ScPdCu (Cmcm) by DFT-r2SCAN → Im ε_inter at ħω = 3 eV 13, Im ε_inter at ħω = 5 eV 7.8
C7H24NNaO5S2 (P-1) by r2SCAN+rVV10 → average volume of sodium atoms by Bader partitioning 8.3 Å³, average volume of carbon atoms by Bader partitioning 8.7 Å³, average volume of oxygen atoms by Bader partitioning 19.9 Å³, average volume of nitrogen atoms by Bader partitioning 10.7 Å³, average volume of hydrogen atoms by Bader partitioning 4.6 Å³, average volume of sulfur atoms by Bader partitioning 29.6 Å³